{"formula": "MgAuSb", "sg": "I-4m2, No. 119", "case": "neutral Au monovacancy (VAu), biaxial ε∥ = -2% on (001), 24 atoms/cell", "xc": "PBEsol", "average outward relaxation of the first-neighbor shell around the defect [Å]": -0.130, "maximum displacement of a host atom from its unrelaxed position [Å]": 0.139}